| compound | symmetry | case | functional | remark | result |
|---|---|---|---|---|---|
| Ir(111), with a quarter layer of O in fcc hollows (2×2) | - | N atom (bonded to 2 C and Ta; N-C 1.45 to 1.46 Å, N-Ta 2.04 Å; one of 2 alike) of intact adsorbed Ta(NMe2)5, coverage 0.98 per nm² | PBEsol ΔSCF on r2SCAN+rVV10 geometries | not checked against measurements; at best metastable, as a reacted form is lower; the hole is probably overscreened in this small cell | core-level N 1s binding-energy shift (relative to N bonded to 2 C and Ta in gaseous Ta(NMe2)5, which has several such atoms, after adding the adsorbate-free surface's work function) 0.64 eV |
| SiO$_{2}$/Si$_{3}$N$_{4}$ | - | N atom (bonded to 3 Si at 1.70 to 1.71 Å; 3.3 Å from the defect's centre; 5.6 Å into the amorphous Si3N4 from the other interface) at a Si dangling bond (backed by three N) (charge -1; 6.9 Å into the amorphous Si3N4 from the interface) in a stack | PBEsol ΔSCF on HSE06 geometries | atoms' shifts narrowly missed their lab check; one small model of the interface | N 1s core-level shift (CLS) referenced to the same atom in the defect-free cell -0.59 eV; N 1s initial-state shift referenced to the same atom without the defect -0.60 eV; core-hole screening contribution to the N 1s shift with respect to the same atom in the absence of the defect 0.01 eV |
| nitrided SiO$_{2}$ layer on (11$\bar{2}$0)-oriented 4H-SiC | - | N atom (bonded to 1 H at 1.03 Å and 3 Si at 1.84 to 1.90 Å; bonded to the added H; 0.8 Å into the 4H-SiC from the interface) at interstitial H (charge +1; 0.1 Å into the amorphous SiO2 from the interface) in a stack | HSE06 ΔSCF | atoms' shifts narrowly missed their lab check; one small model of the interface | N 1s core-level shift (CLS) referenced to the same atom in the defect-free cell 2.86 eV |
| clean a-Al$_{2}$O$_{3}$ slab | - | N atom (bonded to 3 H, and to Al of the surface) of intact adsorbed NH3, adsorbate coverage of 0.90 per nm² | HSE06 ΔSCF on r2SCAN+rVV10 geometries | not checked against measurements; one small patch, and a learned potential made the glass | XPS chemical shift of N 1s vs. N bonded to 3 H in NH$_{3}$(g) 2.25 eV |
| GaN with SiO$_{2}$ films on its polar faces | - | N atom (bonded to 1 Si at 1.77 Å and 3 Ga at 1.93 to 2.00 Å; bonded to the added Si; 1.6 Å into the GaN from the interface at the Ga face (0001) of GaN) at a Ga dangling bond (backed by three N) with Si in place of the Ga (charge +1; spin moment 1 μB; 0.9 Å into the GaN from the interface at the Ga face (0001) of GaN) in a stack | PBEsol ΔSCF on HSE06 geometries | atoms' shifts narrowly missed their lab check; one small model of the interface; the mean of any spin-split line | shift in the nitrogen 1s core-electron binding energy from its mean inside the pristine GaN 0.56 eV |
| hydroxylated wurtzite ZnO(0001), with 5.6 bridging OH per nm² | - | N atom (bonded to 3 H, and to Zn of the surface; donating 2 H bonds to O) of intact adsorbed NH3, coverage 0.92 per nm² | HSE06 ΔSCF on r2SCAN+rVV10 geometries | not checked against measurements; the slab has an unscreened polarization field; a bond of the surface opens | XPS chemical shift of N 1s vs. N bonded to 3 H in NH$_{3}$(g) -2.80 eV |
| TiN(001)/monoclinic ZrO$_{2}$(010)/TiN(001) capacitor with excess oxygen (5.5 atoms/nm²) | - | N atom (bonded to 6 Ti at 2.10 to 2.20 Å; 2.9 Å from the defect's centre; 4.3 Å into the electrode from the electrode's other outer plane) at O on N's site (4.3 Å into the electrode from the electrode's outer plane) in a stack | PBEsol ΔSCF on r2SCAN geometries | atoms' shifts narrowly missed their lab check; one small model of the interface | N 1s core-level shift (CLS) referenced to the same atom in the defect-free cell -0.04 eV; N 1s initial-state shift referenced to the same atom without the defect -0.05 eV; core-hole screening contribution to the N 1s shift with respect to the same atom in the absence of the defect 0.01 eV |
| clean Ge(100)-p(2×2) surface with asymmetric dimers | - | N atom (bonded to 2 N) of intact adsorbed benzotriazole, adsorbate coverage of 0.78 per nm² | PBEsol ΔSCF on r2SCAN+rVV10 geometries | not checked against measurements; less sure, as electrons probably drifted into a level that the hole pulls down | core-level N 1s binding-energy shift (relative to N bonded to 2 N in gaseous benzotriazole) -1.13 eV |
| hydroxylated monoclinic HfO2(-111), with 2.3 terminal OH and 2.3 bridging OH per nm² | - | N atom (bonded to 2 C and W, and to Hf of the surface; one of 2 alike) of intact adsorbed W(NtBu)2(NMe2)2, coverage 0.57 per nm² | HSE06 ΔSCF on r2SCAN+rVV10 geometries | not checked against measurements; at best metastable, as a reacted form is lower | N 1s CLS vs. N bonded to 2 C and W in the free W(NtBu)2(NMe2)2 molecule -0.28 eV |
| wurtzite GaN | - | (O$_\text{N}$–Cd$_\text{Ga}$) defect complex, charge 0, atom: N with 3 Ga at 1.89 to 1.90 Å and 1 Cd at 2.16 Å, 2.2 Å from the defect | r2SCAN ΔSCF | such values missed their lab check | E$_{B}$(N 1s) − E$_{B}$(N 1s, perfect crystal) -0.59 eV; N 1s BE shift due to initial-state effects, relative to the perfect lattice -0.55 eV; screening contribution to the N 1s binding-energy shift with respect to the pristine crystal -0.04 eV |
| pristine Cu(111) | - | N atom (bonded to 2 C and Si, and to Cu of the surface) of intact adsorbed trimethyl(pyrrolidino)silane, adsorbate coverage of 0.67 per nm² | r2SCAN ΔSCF on r2SCAN+rVV10 geometries | not checked against measurements | core-level N 1s binding-energy shift (relative to N bonded to 2 C and Si in gaseous SiMe3(NC4H8), after adding the adsorbate-free surface's work function) 0.08 eV; initial-state part of the N 1s shift (relative to N bonded to 2 C and Si in gaseous SiMe3(NC4H8), after adding the adsorbate-free surface's work function) 2.33 eV; final-state (screening) part of the N 1s shift (relative to N bonded to 2 C and Si in gaseous SiMe3(NC4H8), after adding the adsorbate-free surface's work function) -2.25 eV |
| hydroxylated monoclinic ZrO2(001), with 7.5 bridging OH per nm² | - | N atom (in C6H17HfN2O; bonded to 2 C and Hf; one of 2 alike) of the adsorbed product of the step O-Hf(NEtMe)3* + H2O → O-Hf(NEtMe)2(OH)* + HNEtMe (earlier: Hf(NEtMe)4 binds at O-H and loses NEtMe as HNEtMe), coverage 0.93 per nm² | HSE06 ΔSCF on r2SCAN+rVV10 geometries | not checked against measurements; the product may have lower forms | N 1s core-level shift relative to N bonded to 2 C and one Hf in gas-phase Hf(NEtMe)4 -0.61 eV |
| dried amorphous SiO2, with strained, exposed Si and 1.4 free OH per nm² | - | N atom (bonded to 2 C and Sn, and to Si of the surface; one of 2 alike) of intact adsorbed Sn(NMe2)4, coverage 0.69 per nm² | r2SCAN ΔSCF on r2SCAN+rVV10 geometries | not checked against measurements; one small patch, and a learned potential made the glass; the surface is metastable, as it has a lower form | nitrogen 1s binding energy minus that of nitrogen bonded to 2 carbon atoms and one tin atom in gaseous Sn(NMe2)4 1.68 eV; ΔBE_initial(N 1s) vs. N bonded to 2 C and Sn in Sn(NMe2)4(g) 2.46 eV; core-hole screening contribution to the nitrogen 1s shift relative to N bonded to 2 C and Sn in gaseous Sn(NMe2)4 -0.78 eV |
| w-AlN | - | (Sc$_\text{Al}$–Mg$_\text{Al}$) defect complex, charge -1, atom: N with 2 Al at 1.83 Å, 1 Sc at 2.00 Å and 1 Mg at 2.04 Å, 2.0 Å from the defect | PBEsol ΔSCF on r2SCAN geometries | such values missed their lab check | E$_{B}$(N 1s) − E$_{B}$(N 1s, perfect crystal) -1.37 eV |
| clean TiN(100) surface | - | N atom (in C12H29N3Ta; bonded to C and Ta, and to Ti of the surface) of the adsorbed product of the step Ta(NtBu)(NEt2)3 → Ta(NtBu)(NEt2)2* + NEt2*, adsorbate coverage of 0.86 per nm² | r2SCAN ΔSCF on r2SCAN+rVV10 geometries | not checked against measurements; the product may have lower forms; the hole is probably overscreened in this small cell | core-level N 1s binding-energy shift (relative to N bonded to C and Ta in gaseous Ta(NtBu)(NEt2)3, after adding the adsorbate-free surface's work function) -1.39 eV; final-state (screening) part of the N 1s shift (relative to N bonded to C and Ta in gaseous Ta(NtBu)(NEt2)3, after adding the adsorbate-free surface's work function) -2.08 eV |
| rhombohedral LaAlO$_{3}$ | R$\bar{3}$c, No. 167 | (N$_\text{O}$–N$_\text{O}$) defect complex, charge 0, atom: N with 1 N at 1.67 Å, 1 Al at 1.86 Å and 4 La at 2.35 to 3.25 Å, part of the defect | PBEsol ΔSCF on r2SCAN geometries | such values missed their lab check | N 1s core-level binding energy shift relative to substitutional N on the O site in charge state -1 1.98 eV |
| amorphous Ta$_{2}$O$_{5}$ bearing 4.7 OH groups per square nanometer | - | N atom (in C4H13N2OTi; bonded to 2 C and Ti) of the adsorbed product of the step O-Ti(NMe2)3* + H2O → O-Ti(NMe2)2(OH)* + HNMe2 (earlier: Ti(NMe2)4 binds at O-H and loses NMe2 as HNMe2), adsorbate coverage of 0.79 per nm² | r2SCAN ΔSCF on r2SCAN+rVV10 geometries | not checked against measurements; one small patch, and a learned potential made the glass; the surface is metastable, as it has a lower form; the product may have lower forms | N 1s XPS chemical shift vs. N bonded to 2 C and Ti in gas-phase Ti[N(CH3)2]4 0.03 eV; initial-state part of the N 1s shift (relative to N bonded to 2 C and Ti in gaseous Ti(NMe2)4) 1.01 eV; final-state (screening) part of the N 1s shift (relative to N bonded to 2 C and Ti in gaseous Ti(NMe2)4) -0.98 eV |
| GaN with Si$_{3}$N$_{4}$ films on its polar faces | - | N atom (bonded to 4 Ga at 1.93 to 1.97 Å; 3.2 Å from the defect's centre; 5.9 Å into the GaN from the interface at the N face (000-1) of GaN) at an N vacancy (charge -1; 6.0 Å into the GaN from the interface at the N face (000-1) of GaN) in a stack | HSE06 ΔSCF | atoms' shifts narrowly missed their lab check; one small model of the interface | N 1s core-level shift (CLS) referenced to the same atom in the defect-free cell -0.64 eV |
| beta-Si$_{3}$N$_{4}$ | - | (O$_\text{i}$–Hf$_\text{Si}$) defect complex, charge -2, atom: N with 2 Si at 1.70 Å and 1 Hf at 2.03 Å, 2.0 Å from the defect | HSE06 ΔSCF on r2SCAN geometries | such values missed their lab check | N 1s core-level shift relative to the same site in the perfect crystal -1.92 eV; ΔE$_{B}$(N 1s) relative to the perfect-crystal N site average -1.82 eV |
| Si$_{3}$N$_{4}$/Si(111) | - | N atom (bonded to 1 H at 1.02 Å and 2 Si at 1.71 to 1.76 Å; 2.9 Å from the defect's centre; 5.6 Å into the amorphous Si3N4 from the other interface) at an N vacancy (charge +1; 3.6 Å into the amorphous Si3N4 from the interface) in a stack | r2SCAN ΔSCF on HSE06 geometries | atoms' shifts narrowly missed their lab check; one small model of the interface; atoms move off their sites | E$_{B}$ − ⟨E$_{B}$⟩ for N 1s (average taken inside the amorphous Si$_{3}$N$_{4}$ without the defect) 1.71 eV |
| amorphous InGaZnO4 with 6.9 OH per nm² | - | N atom (in C2H7GaNO; bonded to 2 C and Ga, and to Ga of the surface) of the adsorbed product of the step O-Ga(NMe2)2* + H2O → O-Ga(NMe2)(OH)* + HNMe2 (earlier: Ga(NMe2)3 monomer binds at O-H and loses NMe2 as HNMe2), coverage 0.86 per nm² | HSE06 ΔSCF on r2SCAN+rVV10 geometries | not checked against measurements; one small patch, and a learned potential made the glass; the surface is metastable, as it has a lower form; the product may have lower forms | core-level N 1s binding-energy shift (relative to N bonded to 2 C and Ga in gaseous Ga(NMe2)3) 0.60 eV |
| Si$_{2}$N$_{2}$O/Si(001) | - | N atom (bonded to 2 Si at 1.66 to 1.69 Å with an angle of 138°; 3.5 Å from the defect's centre; 0.3 Å into the Si from the interface) at an N vacancy (charge -1; 3.2 Å into the amorphous Si2N2O from the interface) in a stack | r2SCAN ΔSCF on HSE06 geometries | atoms' shifts narrowly missed their lab check; one small model of the interface | N 1s core-level shift (CLS) referenced to the same atom in the defect-free cell -2.46 eV |
| Al$_{2}$O$_{3}$/GaN(0001) | - | N atom (bonded to 3 Ga at 1.83 to 1.84 Å; 2.1 Å from the defect's centre; 4.2 Å into the GaN from the interface at the Ga face (0001) of GaN) at a Ga vacancy (charge -3; 3.4 Å into the GaN from the interface at the Ga face (0001) of GaN) in a stack | HSE06 ΔSCF | atoms' shifts narrowly missed their lab check; one small model of the interface; the glass has partly ordered; includes a wider rearrangement of the stack | shift in the nitrogen 1s core-electron binding energy from its mean inside the pristine GaN -2.52 eV |
| Al$_{0.25}$Ga$_{0.75}$N with Si$_{3}$N$_{4}$ films on its polar faces | - | N atom (bonded to 2 Si at 1.70 to 1.73 Å and 1 Ga at 1.86 Å; 2.9 Å from the defect's centre; 1.1 Å into the amorphous Si3N4 from the interface at the metal face (0001) of Al0.25Ga0.75N) at an N dangling bond (backed by two Si and one Al) with Se in place of the N (charge 0; 1.4 Å into the amorphous Si3N4 from the interface at the metal face (0001) of Al0.25Ga0.75N) in a stack | PBEsol ΔSCF on HSE06 geometries | atoms' shifts narrowly missed their lab check; one small model of the interface | N 1s core-level shift (CLS) referenced to the same atom in the defect-free cell -0.13 eV; N 1s initial-state shift referenced to the same atom without the defect -0.16 eV; core-hole screening contribution to the N 1s shift with respect to the same atom in the absence of the defect 0.03 eV |